Zn2PtTa4 (P6/mmm), (11-22) surface plane by DFT-r2SCAN -> surface energy γ 2.5 J/m²